Calculated properties

Crystal; System; Method; Remark; Result
(101) surface of α-cristobalite SiO2 with a single-silanol density of 4.9 nm⁻²; "O atom (in C3H9AlNO; bonded to C and Al; accepting an H bond from O) of the adsorbed product of the step O-AlMe(OiPr)* + NH3 → O-Al(NH2)(OiPr)* + CH4 (earlier: AlMe2(OiPr) monomer binds at O-H and loses Me as CH4), surface concentration Γ = 0.61 nm⁻²"; r²SCAN on r²SCAN+rVV10 geometries; the product may have lower forms; "Q_Bader of O (ground state) -1.38 e; Q_Bader of O (final state, incl. core-hole charge) -0.78 e; Bader electron gain ΔN of the adsorbate in response to core ionization (overestimates the transferred charge) 0.12"
amorphous 1:3:6 indium-gallium-zinc oxide; "Ga atom (bonded to 4 O; 3.90 Å from the defect) at interstitial H (charge -1; as H on metal; nearest metals Zn at 1.7 Å, In at 1.8 Å, In at 2.7 Å, Zn at 3.3 Å and In at 3.4 Å)"; r2SCAN; "such values missed their lab check; a learned potential made the glass; usually not the lowest form at this charge; the sign means little, as η is near 1"; "⁷¹Ga quadrupolar coupling constant C_Q -24.3 MHz; electric field gradient asymmetry parameter 0.95"
gaseous GaMe(hfac); name: (hexafluoroacetylacetonato)(methyl)gallium; ωB97X-D3(BJ); -; "charge on the Ga atom from Hirshfeld population analysis (HPA) 0.70 e; q_Hirshfeld(CH₃) -0.03 e; Hirshfeld charge on the hexafluoroacetylacetonato ligand -0.66 e; Hirshfeld spin population on the Ga atom 0.01; Hirshfeld-partitioned spin population of the methyl fragment 0.00; Hirshfeld spin population on the hexafluoroacetylacetonato ligand 0.99"
MoOCl4* → MoCl4* + O* on Mo(321); -; RPBE//rev-vdW-DF2; "it probably has a faster way to split; only an estimate, as no saddle converged; further bonds break past the saddle"; "intrinsic activation energy of the surface step, from the adsorbed reactant 0.18 eV; TS energy vs. gas-phase reactant -4.47 eV"